Simulation summary

an O vacancy in a stack of amorphous SiO2 between Mo(110) electrodes with 1.8 more O per nm², 1.6 Å from the electrode's outer plane at interface 2, at a site bonded to 3 Mo + 1 Si, 8.9×10¹³ per cm² / LAK (remark: one site in one model; only metastable here; includes a wider rearrangement of the stack; not checked against measurements) / formation energy with the electron reservoir at the electrode Fermi level and O₂ molecules as the atomic reservoir 4.81 eV / O scavenging energy, site to electrode interstitial (negative if favorable) 3.79 eV
rutile SnO₂, N_O, charge state -1 / PBEsol (partly with r2SCAN force constants) + T-matrix (remark: not checked against measurements; the defect's scattering is probably a little low; a weak resonance can come from the cell's size) / frequency of resonant phonon scattering 2.9 THz
Si, Ag_Si, charge -1, spin 1, about C3v symmetry, nucleus: Ag with 4 Si at 2.41 to 2.46 Å, part of the defect and with the most spin / r2SCAN on HSE06 geometries (remark: the ground state is unsure) / net spin within the atom's Voronoi cell 0.304 electrons
non-crystalline In–Ga–Zn oxide with [In]:[Ga]:[Zn] = 2:1:2, Ga atom (bonded to 4 O; to 5 O without the defect; 1.76 Å from the defect) at an O vacancy (charge 0; the missing O was bonded to 1 In, 1 Ga and 2 Zn; nearest metals Zn at 1.6 Å, Ga at 1.8 Å, Zn at 1.8 Å, In at 2.9 Å and Zn at 3.4 Å) / LAK on r2SCAN geometries (remark: such values missed their lab check; a learned potential made the glass) / C_Q(⁷¹Ga) 15.0 MHz
solid In(iPr-amd)3, molecular crystal, space group R3, 1 formula unit per primitive cell, an ordered model of a disordered crystal / r2SCAN-D4//rev-vdW-DF2 (remark: the same calculation in rev-vdW-DF2 missed its lab check on differences between like compounds; melting and decomposition are ignored; this method overstates metal-organics' vapor pressures, on average over tenfold) / log10 of the 25 °C saturation vapor pressure in Pa -2.0 / log10 of the 125 °C saturation vapor pressure in Pa 3.1 / log10 of the 175 °C saturation vapor pressure in Pa 4.8 / log10 of the 225 °C saturation vapor pressure in Pa 6.1 / equilibrium sublimation temperature at p = 1 Torr 373 K
amorphous In-Ga-Zn oxide (In:Ga:Zn = 10:1:1), In atom (bonded to 6 O; to 4 O without the defect; 2.56 Å from the defect) at interstitial H (charge -1; as a hydroxyl; nearest metals Zn at 2.5 Å, In at 2.6 Å, In at 2.6 Å, In at 3.0 Å and In at 3.3 Å) / DFT-r2SCAN (remark: not checked against measurements; a learned potential made the glass; it may ionize in a larger cell; metals trap two of the electrons, and in HSE06 such forms are almost never as stable as charge +1; without the cell's charged background, about 0.2 eV higher per unit of positive charge; with the core hole its sign may differ) / In 1s BE shift (initial state only) vs. mean In BE of the defect-free film -0.26 eV / initial-state In 1s core-level binding energy shift relative to the same atom in the defect-free structure -0.17 eV
Al(N(CH₃)₂) dissociation to Al + N(CH₃)₂ (all species adsorbed on W(110)) / harmonic transition-state theory on RPBE//rev-vdW-DF2 / log₁₀ of the forward rate constant kf (s⁻¹) at 200 °C 7.4 / log₁₀ of the forward rate constant kf (s⁻¹) at 300 °C 8.4 / log₁₀ of the forward rate constant kf (s⁻¹) at 400 °C 9.1 / log10 of the reverse reaction rate per site in s⁻¹ at unit coverages and 300 °C 8.1
C in Fd3̄m, No. 227, Auᵢ / DFT-r2SCAN (remark: the guest may have taken a host atom's site) / Bader charge on Au for defect charge state q = +2 0.63 e
initially bare Cu(111), then modified (added F: 4.6 per nm²), recoil ejection of F from the surface, kick along the outward normal to the F atom, which has 3 F-Cu bonds to the surface and is outermost, 0.66 nm² cell at 0 K, one trajectory after a recoil of 4.279 eV / r2SCAN molecular dynamics (remark: the fragment may still share charge with the slab where its flight was stopped) / atomic-sphere-projected spin magnetic moment of the fluorine at 8.35 fs into the trajectory 0.00 μ_B / atomic-sphere-projected spin magnetic moment of the fluorine at 18.13 fs into the trajectory 0.00 μ_B / atomic-sphere-projected spin magnetic moment of the fluorine at 28.1 fs into the trajectory 0.00 μ_B / atomic-sphere-projected spin magnetic moment of the fluorine at 42.79 fs into the trajectory 0.42 μ_B
non-crystalline In–Ga–Zn oxide with [In]:[Ga]:[Zn] = 2:3:1, O atom (neighbours Ga at 1.88 Å (which has 4 O), Zn at 2.12 Å (4 O), In at 2.19 Å (5 O), In at 2.25 Å (4 O); 3.18 Å from the defect) at an O vacancy (charge +1; the missing O was bonded to 2 In and 1 Ga; nearest metals In at 2.3 Å, In at 2.4 Å, Ga at 2.9 Å, In at 3.0 Å and Zn at 3.4 Å) / DFT-r2SCAN (remark: a learned potential made the glass; it may ionize in a larger cell; this form is never the stable one in HSE06) / s contribution to the local spin moment in the PAW sphere 0.011 electrons / p spin population ρp inside the atom's PAW sphere 0.051 electrons
decomposition of adsorbed IrCl(CO)₂ to adsorbed IrCl(CO) and adsorbed CO on the Ir(111) surface / RPBE//rev-vdW-DF2 / activation energy (Ea) relative to the adsorbed reactant state 0.41 eV
Si dangling bond (backed by three Si) with added OH near the interface of nitrided SiO2 on Si(001), Si side of interface 1, d = 1.4 Å / DFT-r2SCAN (remark: one site in one model; the site was built around H, so may be tight; a lower structure may be missing; not checked against measurements) / passivation reaction energy (negative if exothermic) exchanging atoms with O2 molecules and H2 molecules (Fermi level at mid-gap of Si) -4.26 eV / energy change on passivation by H₂O, giving off 1/2 H₂, with the Fermi level at the centre of the silicon band gap (negative if energy is released) -1.78 eV
Ti substituting for Al at the 180° domain wall on (112̄0) in wurtzite AlN, a-plane (armchair) inversion domain boundary, q = +1, one defect in every 107 Å² of boundary, no bowing during motion / PBEsol on r2SCAN+rVV10 geometries (remark: not checked against measurements; uncorrected for its images' field, which can attract the wall) / domain-wall step barrier through the defect, easier direction 1.650 eV / Ea for the wall step through the defect, harder direction 1.650 eV / overall barrier to wall passage through the defect, lower-barrier direction 1.968 eV / overall energy barrier for the domain wall to pass the defect, harder direction 1.968 eV
a-SiO₂-coated a-InGaZnO₄ (model structure 2), O atom (bonded to 1 Ga at 1.89 Å, 2 Zn at 1.91 to 2.20 Å and 1 In at 2.09 Å; 2.9 Å into the amorphous InGaZnO4 from the interface) in a stack / DFT-HSE06 (remark: one small model of the interface) / ground-state intrinsic atomic orbital charge q_IAO of O -0.99 e
non-crystalline HfO₂ with 6.7 surface OH groups per square nanometer, reaction MoO2Cl2 → MoO2Cl* + Cl* at a full inhibitor layer of trimethoxy(propyl)silane (bound by Si(nPr)(OMe)3 + H* → SiC5H13O2* + CH4O; 2.5 per nm²), supercell area 1.19 nm², p_gas = 10 Pa / transition-state theory on optB88-vdW//r2SCAN+rVV10 (remark: not checked against measurements; from a constrained structure, not a true saddle; in the adsorbed product the ligand only bridges to the surface; one patch of a glass that a learned potential made; the top may be a constrained point on the way into the layer; with estimated vibrations) / base-10 logarithm of the reverse rate coefficient in s⁻¹ at 400 °C 5.6
the aqueous oxidation of the Ge-H bond of GeH(GeH3)2-H (a cluster model of germanium) by HO2⁻, 4 further explicit waters, etchant at 1 mol/L, one-step oxidation / PBE0-D3(BJ)/SMD//B3LYP-D4 (remark: this method missed its lab check) / complexation free energy at 25 °C (reactant complex minus separated reactants) 18.7 kJ/mol / free-energy barrier from the separated reactants for formation of the Ge–O and H–O bonds with cleavage of the Ge–H and O–O bonds at 25 °C 104.5 kJ/mol / ΔG(separated reactants → product complex) at 25 °C -334.8 kJ/mol
first transition state (TS1) for breaking the Si-N bond of the Si3N4 model cluster Si(OH)F₂-NHSiH₃ with HF in water, 3 further explicit waters, etchant at 1 mol/L, associative path; at this point: Si-F forms and 2 H transfers / B3LYP-D4/C-PCM / r(Si–N_leaving) 1.703 Å / imaginary frequency magnitude 104 1/cm / interatomic distance r(Si-F) for the developing bond 2.418 Å / entering group–reaction centre–leaving group angle 79 deg
amorphous SiO2 with 4.1 OH per nm², Hf atom (bonded to 4 O, and to O of the surface) of intact adsorbed Hf(OMe)4, coverage 0.69 per nm² / PBEsol ΔSCF on r2SCAN+rVV10 geometries (remark: not checked against measurements; one small patch, and a learned potential made the glass; the surface is metastable, as it has a lower form; less sure for a transition metal in a compound) / core-level Hf 4f7/2 binding-energy shift (relative to Hf bonded to 4 O in gaseous Hf(OMe)4) 0.41 eV
adsorbate-free In₀.₅Ga₀.₅P(110), reaction AsH3(g) → AsH2* + H* (dissociative adsorption; AsH2 goes to the Ga atom and H to the P atom) at two bonded surface atoms (bare Ga and bare P), 1.36 nm² supercell / rev-vdW-DF2//r2SCAN+rVV10 (remark: r2SCAN+rVV10 missed its lab check on barriers; one random arrangement of the alloy) / Ea (relative to the adsorbed state) 0.99 eV / transition state energy with respect to the isolated reactants 0.47 eV / Ea,rev 1.32 eV
organosilicate glass (SiCOH) with CH2 as a quarter of its bridges (modelled as Si32C16O48H32), one Xe atom, at one cell's lowest site, centred 2.72 Å from the nearest atom of the undisturbed glass, closest contact Xe to H 2.89 Å / rev-vdW-DF2 on r2SCAN+rVV10 geometries (remark: not checked against measurements; the glass is a bond-switching model) / binding energy of the dissolved species in the host (free gas as zero, negative if bound) -0.15 eV
(2×2)-O/Ru(0001) (0.25 ML, hcp hollow), surface Ru atom (bonded to 9 Ru, and to C of the adsorbate; 1.2 Å below the adsorbate-free surface's top heavy atom) beside intact adsorbed HfCp2Me2, surface coverage 0.99 nm⁻² / r2SCAN+rVV10 (remark: at best metastable, as a reacted form is lower) / min. Ru-Ru bond distance 2.58 Å / upper end of the Ru–Ru bond-length range 2.71 Å / ruthenium–carbon bond distance to the adsorbate 2.15 Å
NH/TiN(111) (1 ML, bulk-continuation N sites), Ti atom (in Cl3Ti; bonded to 3 Cl, and to 3 N of the surface) of the adsorbed product of the step N-H* + TiCl4 → N-TiCl3* + HCl, surface coverage 1.08 nm⁻² / RPBE ΔSCF on r2SCAN+rVV10 geometries (remark: its lab check passed, but had no case like this; an idealized termination; the product may have lower forms; less sure for a transition metal in a compound) / Ti 2p3/2 binding energy shift relative to the substrate peak 0.99 eV
adsorbed CH₂CCHCCH₂ on Al/Sc-terminated Al₃Sc(111) / RPBE//rev-vdW-DF2 (remark: the same calculation in rev-vdW-DF2 missed its lab check) / ΔE_form (ref. CH₄(g) and H₂(g)) 7.11 eV
AlN(0001) with 0.75 ML NH₂ and 0.25 ML NH₃ together capping every top Al atom, reacted hexafluoroacetylacetone (enol) (split into C5HF6O2 (with no bond to the surface) and H (on N)), surface coverage 1.00 nm⁻² / r2SCAN on r2SCAN+rVV10 geometries (remark: the slab has an unscreened polarization field; other products may be lower) / ΔE_vac (adsorbate-covered minus adsorbate-free surface) 1.71 eV